Calculated properties

indium zinc oxide (amorphous, 1 In per 5 Zn), O atom (neighbours Zn at 1.95 Å (which has 5 O), Zn at 1.99 Å (4 O), Zn at 2.02 Å (4 O), In at 2.08 Å (4 O); 2.54 Å from the defect) at interstitial H (charge -1; as H on metal; nearest metals Zn at 1.7 Å, In at 1.9 Å, In at 2.8 Å, Zn at 2.8 Å and Zn at 2.9 Å) | DFT-r2SCAN (remark: such values missed their lab check; a learned potential made the glass; usually not the lowest form at this charge) | quadrupole coupling C_Q of ¹⁷O: 1.46 MHz | field-gradient asymmetry η: 0.52
the aqueous cleavage of the Si-O bond of Si(OSiH3)(OH)2-OSiH3 (a cluster model of SiO2) by acid hydrolysis with H3O⁺, no further explicit waters, etchant at 1 mol/L, associative path | r2SCAN-D4/SMD//B3LYP-D4 (remark: this method missed its lab check; the change with temperature is unreliable; with so few waters the barrier may be far off) | log10 of the Eyring rate per bond in s⁻¹ (80 °C, 1 mol/L of etchant): 0.1 | log10 of the Eyring rate per bond in s⁻¹ (160 °C, 1 mol/L of etchant): 1.4
gas-phase oxygen transfer Rh(acac)(cod) + N2O → RhO(acac)(cod) + N2, acac: acetylacetonate, cod: 1,5-cyclooctadiene | PW6B95-D3(BJ)//ωB97X-D3(BJ) (remark: the same calculation in ωB97M-V missed its lab check on activation energies; spin-contaminated; a far lower saddle may exist) | activation enthalpy at 298 K (from separated reactants, singlet path): 169.9 kJ/mol
monoclinic hafnium oxide, Ca-H pair (Ca_Hf–H_i), 0 charge state, S = 1/2, symmetry close to C1 | PBEsol on HSE06 geometries (remark: this charge is never the stable one) | net spin on all the Ca atoms: 0.01 electrons | net spin on all the H atoms: 0.00 electrons | net spin on all the Hf atoms: -0.03 electrons | net spin on all the O atoms: 1.02 electrons
bare β-Si3N4(0001), surface Si atom (bonded to 3 N, and to F of the adsorbate; 0.2 Å below the adsorbate-free surface's top heavy atom; one of 2 alike) beside reacted F2 (split into 2 × F (on Si)), coverage 0.67 per nm² | PBEsol ΔSCF on r2SCAN+rVV10 geometries (remark: its lab check passed, but had no case like this; the surface is metastable, as it has a lower form; other products may be lower) | core-level Si 2p3/2 binding energy (from the vacuum level of the adsorbate-free surface, calibrated to one measured line): 106.57 eV | core-level Si 2p3/2 binding-energy shift (relative to the substrate's own line): -0.15 eV
amorphous hydrogenated silicon carbide (a-SiC:H) containing 42 at.% hydrogen (Si40C44H60 model), reaction Si-C + HBr → Si-Br + H-C of one molecule with one Si-C bond, at one 1.9 Å bond chosen for a low-lying TS, where the attacked Si has 4 C neighbors and the leaving C has 4 Si, at 84°, 104° and 136° to the bond | r2SCAN on r2SCAN+rVV10 geometries (remark: barely checked against measurements; the glass is a bond-switching model; probably about 0.2 eV too low, to judge by coupled cluster on molecules; the highest of 2 saddles; the molecule is no longer intact at the start) | activation barrier (from the molecule's lowest state beside the bond): 0.51 eV
GaAl7N8 (Cm), Gd on Al's site, an ordered alloy, on the 2a site with 4 N neighbours at a mean 1.90 Å, with the pure elements as reservoirs | rev-vdW-DF2 with HSE06 band edges (remark: not converged with the cell's size; the guest's 4f shell is frozen; not checked against measurements) | formation energy with Fermi level in mid gap: 2.07 eV | most stable charge with Fermi level in mid gap: 0.00 e
α-cristobalite SiO2(101) with 4.9 NH2 per nm², etch step (*O)2Si(OH)2 + H2O(g) + H2O(g) → (*O)Si(OH)3 + *OH + H2O(g) (H2O breaking the Si-O back bond, with a second H2O as the proton's relay; once the site has reacted with 1 H2O), simulation cell of 1.63 nm² | r2SCAN+rVV10 (remark: this method missed its lab check on barriers; a higher saddle may lie on the way; a lower path may exist; the surface is metastable, as it has a lower form) | activation barrier (from the adsorbed state): 1.01 eV | transition-state energy (relative to the separated reactants): -0.21 eV | reverse barrier (from the adsorbed products): 0.50 eV
polar orthorhombic (Pca21) HfO2 with Ho on 6.25% of the cation sites and compensating vacancies on 1.56% of the O sites, stress-free, one quasi-random Hf30Ho2O63 cell, uniform polarization reversal with oxygen crossing the cation planes, through Pbcm | HSE06 on r2SCAN+rVV10 geometries (remark: not checked against measurements) | switching barrier: 192.2 meV per formula unit
indium zinc oxide (amorphous, 2 In per 1 Zn), O atom (bonded to 3 In and 1 Zn; 3.70 Å from the defect) at interstitial H (charge +1; as a hydroxyl; nearest metals Zn at 2.4 Å, Zn at 2.5 Å, Zn at 2.5 Å, In at 2.8 Å and Zn at 2.9 Å) | LAK on r2SCAN geometries (remark: such values missed their lab check; a learned potential made the glass; the sign means little, as η is near 1) | quadrupole coupling C_Q of ¹⁷O: 2.88 MHz
cubic diamond (carbon), substitutional W (WC), total magnetization (μB): 0 for q = -2, 1 for q = -3 | DFT-HSE06 (remark: an unsure charge correction; such values missed their lab check) | relaxation energy (charge -2, from the geometry of charge -3): 0.37 eV | Huang Rhys factor (charge -2, from the geometry of charge -3): 11 | effective phonon energy (charge -2, along the -2/-3 configuration coordinate): 35 meV | relaxation energy (charge -3, from the geometry of charge -2): 0.52 eV | Huang Rhys factor (charge -3, from the geometry of charge -2): 17 | effective phonon energy (charge -3, along the -2/-3 configuration coordinate): 31 meV
gas-phase dissociative ionization e⁻ + Sc(OH)(OEt)2 → Sc(OEt)2 + OH⁺ + 2 e⁻ | r2SCAN-D4//ωB97X-D3(BJ) (remark: not checked against measurements) | thermochemical threshold energy at 0 K: 18.25 eV
isolated slab with 6 metal-atom layers built from bulk P21/c ZrO2 in the (001) orientation, 2×1, no adsorbates, 1 Al_Zr + 1 F_O / 54 Å², dopants in the outermost cation layer | one-shot HSE06 on r2SCAN+rVV10 orbitals and geometries (remark: not checked against measurements) | solution energy (taking up corundum and HF and giving off monoclinic ZrO2 and H2O): -1.370 eV per Al
Ni3Si (trinickel silicide) (No. 221), Al diffusion by exchange with a vacancy, substituting for Ni, as a complex with a vacant Ni site | optB86b-vdW on r2SCAN geometries (remark: not checked against measurements) | solute-vacancy binding energy (positive if they attract): 0.10 eV
O at an interstitial site in amorphous In-Ga oxide (In:Ga = 1:5 at. ratio), site hosting a peroxide (O–O) dimer at q = 0, O neighbours Ga at 2.00, 2.02 Å, partner O neighbours Ga at 1.86 Å and In at 2.52 Å, n-type limit with E_F at the CBM, O chemical potential from ½O2 | DFT-HSE06 (remark: a learned potential made the glass; not checked against measurements, and a related check on crystals missed; one site in one model; includes a lasting rearrangement of the glass) | formation energy (charge -2): -1.66 eV
elementary step SiH3CH3* → SiH2CH3* + H* on the Si termination of TaSi2(10-12) at 15.7 nm⁻² F precoverage, in-plane cell area 1.53 nm² | RPBE//rev-vdW-DF2 (remark: the surface itself rearranges; the layer rearranges into a lower form than its reference; the layer has a lower arrangement that the search missed; counts from the reactant's rearranged layer; the search may have missed a lower arrangement of the layer; may include a further rebuilding of the surface; the reactant is unbound in this method, so this means little) | activation barrier from the adsorbed reactant: 0.59 eV
cubic scandium oxide (No. 206), Ta on the Sc site (TaSc), Wyckoff position 24d, coordinated by 6 O at an average distance of 2.12 Å | DFT-HSE06 | distance from the Ta atom to its nearest neighbour, O (charge +2): 1.97 Å | displacement of the Ta atom from the lattice site (charge +2): 0.02 Å | distance from the Ta atom to its nearest neighbour, O (charge +1): 1.99 Å | displacement of the Ta atom from the lattice site (charge +1): 0.03 Å | distance from the Ta atom to its nearest neighbour, O (charge 0): 1.99 Å | displacement of the Ta atom from the lattice site (charge 0): 0.31 Å
bare Ge(100), with buckled dimers (p(2×2)), band of the N-C stretch of CH3 bonded to N (mixed with the C-C stretch of CH3 bonded to C; the 3rd highest in wavenumber of 3 such; 3 modes per cell) at the reacting site after the step Hf(NEtMe)4 → Hf(NEtMe)3* + NEtMe*, 1.3 nm² cell | DFT-PBEsol (remark: another conformer than in r2SCAN+rVV10; the product may have lower forms) | harmonic wavenumber (intensity-weighted mean): 991 cm-1
As_Ga substitutional defect near the HfO2/GaAs(110) interface, depth 1.1 Å into GaAs from interface 2 (bottom GaAs(110)/HfO2 interface), bonded to 3 As and 1 O | DFT-HSE06 (remark: one site in one model; the defect moves or rebonds away from this site; this method missed its lab check) | isotropic As-75 hyperfine coupling of the atom with the most spin (charge state -3): 120.5 MHz
amorphous In-Ga-Zn oxide (In:Ga:Zn = 1:3:2), O atom (bonded to 2 Ga and 1 Zn; to 2 Ga and 2 Zn without the defect; 2.25 Å from the defect) at an O vacancy holding one H (charge -1; as H on metal; the missing O was bonded to 2 Ga and 2 Zn; nearest metals Ga at 1.8 Å, Zn at 2.2 Å, Ga at 2.4 Å, Zn at 3.3 Å and Ga at 3.6 Å) | DFT-r2SCAN (remark: such values missed their lab check; a learned potential made the glass; metals trap two of the electrons, and in HSE06 such forms are almost never as stable as charge +1) | quadrupole coupling C_Q of ¹⁷O: 5.78 MHz | field-gradient asymmetry η: 0.49
α-alumina, Ca-H pair (Ca_Al–H_i), charge +1, spin 1/2, about C1 symmetry, nucleus: O with 4 Al at 1.86 to 1.99 Å, 2.58 Å from the atom with the most spin | PBEsol on HSE06 geometries | isotropic ¹⁷O hyperfine coupling a: -2.87 MHz | axial ¹⁷O hyperfine coupling b (A∥ = a + 2b): -8.25 MHz | quadrupole coupling eQVzz/h of ¹⁷O: 1.72 MHz | net spin on the atom (in its Voronoi cell): 0.050 electrons
indium gallium oxide (amorphous, 2 In per 1 Ga), mean spectrum of 8 random O atoms, quenched sample no. 6, free of defects, convolved with a 1 eV broadening function, energies calibrated on the observed peak of ZnO | r2SCAN with a full core hole (remark: such values missed their lab check; a learned potential made the glass) | onset of the O K-edge absorption (where the cross-section reaches 0.25 Mb): 531.64 eV | centroid of the O K-edge absorption (over 528 to 548 eV): 538.36 eV | peak energy of the O K-edge absorption (1st of 2 peaks): 533.4 eV | peak energy of the O K-edge absorption (2nd of 2 peaks): 538.4 eV
reaction SiH4* + F* → SiH3* + HF* on Si-terminated NbSi2(10-12) precovered with 16.3 F per nm², in-plane cell area 1.53 nm² | r2SCAN+rVV10//rev-vdW-DF2 (remark: the same calculation in rev-vdW-DF2 missed its lab check on clean surfaces' barriers; the surface itself rearranges; it may split as it lands; the layer rearranges into a higher form than its reference, and a lower one may exist; the layer has a lower arrangement that the search missed; may include a further rebuilding of the surface; only an estimate, as no saddle converged) | activation barrier from the separately adsorbed reactants: 2.98 eV
fluorine substituting for oxygen in amorphous indium gallium zinc oxide (In:Ga:Zn = 5:1:6), site: O, original bonds: O–Zn 1.90 Å, O–Zn 1.93 Å, O–In 2.09 Å | DFT-HSE06 (remark: a learned potential made the glass; not checked against measurements; one site in one model; includes a lasting rearrangement of the glass) | Fermi level, counted upwards from the conduction band minimum, at which the ion takes two electrons and parts into a neutral O vacancy and a distant ion (charge +1): 0.82 eV
Al(CH3)2I* → Al(CH3)2* + I* on η2-CuAl(001) (Al/Cu-terminated, axis convention b < c < a) | harmonic transition-state theory on RPBE//rev-vdW-DF2 | log10 of the forward rate constant in s⁻¹ (200 °C): 8.8 | log10 of the forward rate constant in s⁻¹ (300 °C): 9.5 | log10 of the forward rate constant in s⁻¹ (400 °C): 10.0 | log10 of the backward rate constant in s⁻¹ (300 °C, per site at unit coverages): 9.6 | log10 of the reaction probability per collision from the gas (300 °C): -2.5
clean Si(100) p(2×2) with buckled dimers, reaction AlCl3 → AlCl2* + Cl* (dissociative adsorption), in-plane supercell area of 1.18 nm² | r2SCAN+rVV10 (remark: this method missed its lab check on barriers; a lower path may exist; the saddle may be that of another motion) | activation barrier (from the adsorbed state): 0.47 eV | transition-state energy (relative to the separated reactants): -1.74 eV | reverse barrier: 0.34 eV
cleavage of the Si–Si bond in the Si cluster model SiH(SiH3)F-SiH3 by aqueous NH2O⁻, associative attack at 1 molar etchant, with 3 more water molecules included explicitly | ωB97M-V/SMD//B3LYP-D4 (remark: this method missed its lab check) | electronic energy of the reactant complex relative to the separated reactants: -37.4 kJ/mol | electronic energy of the first intermediate relative to the separated reactants (adduct): -105.8 kJ/mol | electronic energy of the second intermediate relative to the separated reactants (with the bond broken and a new group on the center): -52.7 kJ/mol | electronic energy of the third transition state relative to the separated reactants (Si-O forms): -39.9 kJ/mol | electronic energy of the third intermediate relative to the separated reactants (with the bond broken and a new group on the center): -49.5 kJ/mol | electronic energy of the fourth transition state relative to the separated reactants (H transfer): -44.4 kJ/mol
SiGe (F-43m) at a substitutional Mn doping level of 7.3×10²⁰ cm⁻³ (Si-site dopant fraction x = 3.12%), ordered alloy phase, periodic dopants in the neutral charge state, undoped r2SCAN lattice vectors, spin-orbit effects omitted | LAK on r2SCAN geometries (remark: not checked against measurements; its carriers are neither clearly free nor bound) | shift of the conduction band edge on doping (aligned at the host's cores): 0.048 eV | spectral weight kept by the conduction band edge: 90 % | share of the conduction band edge on Mn: 7.7 % | spin splitting of the conduction band edge (minority minus majority): -0.079 eV
indium gallium oxide (amorphous, 1 In per 1 Ga), In atom (with a share of the trapped electrons; neighbours O at 2.18, 2.20, 2.27 and 2.33 Å; nearest metal Ga at 2.60 Å; 2.45 Å from the defect) at interstitial H (charge -1; as a hydroxyl; nearest metals In at 2.4 Å, Ga at 2.6 Å, In at 2.8 Å, Ga at 3.1 Å and Ga at 3.3 Å) | DFT-r2SCAN (remark: a learned potential made the glass; metals trap two of the electrons, and in HSE06 such forms are almost never as stable as charge +1) | gain of s electrons in the atom's sphere (relative to the same atom without the defect): 0.11
bare Rh(111) surface, loss peak (mostly the C-H stretch of CH3 bonded to C; the lower in wavenumber of 2 such) in the infrared difference spectrum (after less before, reacting groups only, field normal to the surface, 20 cm-1 line width) of the step Et* + H* → C2H6 (earlier: C2H6 dissociates at a bond to H), in-plane cell area of 1.0 nm² | r2SCAN+rVV10 (remark: such values missed their lab check in r2SCAN+rVV10; the product may have lower forms) | harmonic wavenumber: 2760 cm-1
reaction between HF and Sc(OH)2(NHScF(OH)(H2O))(H2O) in water yielding Sc(OH)2(NH2)(H2O) and ScF2(OH)(H2O), purely implicit solvation in pure water, undissociated molecules at 1 M | ωB97M-V/SMD//B3LYP-D4 (remark: checked against only a few measurements; the continuum hydrates HF too weakly) | Gibbs energy of reaction at 25 °C: -117.8 kJ/mol | electronic energy of reaction: -102.0 kJ/mol
amorphous In-Ga-Zn-O (In:Ga:Zn = 4:2:3), Ga atom (with a share of the trapped electrons; neighbours O at 1.90, 1.93 and 2.04 Å; nearest metal Zn at 2.60 Å; 1.69 Å from the defect) at an O vacancy (charge 0; the missing O was bonded to 1 In, 1 Ga and 1 Zn; nearest metals Ga at 1.7 Å, Zn at 1.9 Å, In at 2.4 Å, Zn at 3.0 Å and Zn at 3.5 Å) | HSE06 on r2SCAN geometries (remark: such values missed their lab check; a learned potential made the glass; the sign means little, as η is near 1) | quadrupole coupling C_Q of ⁷¹Ga: -27.1 MHz | field-gradient asymmetry η: 0.94